Crystal  System  Functional  Remark  IR intensity per cell with the field normal to the surface [km/mol]
α-cristobalite SiO2(101) with 4.9 single silanols per nm²  band of the O-H stretch of hydrogen-bonded OH bonded to Hf (one mode per cell) at the reacting site after the step O-Hf(C5H5)2Cl* + H2O → O-Hf(C5H5)2(OH)* + HCl (earlier: HfCp2Cl2 binds at O-H and loses Cl as HCl), 1.6 nm² cell  r²SCAN+rVV10  not checked against measurements; the product may have lower forms  26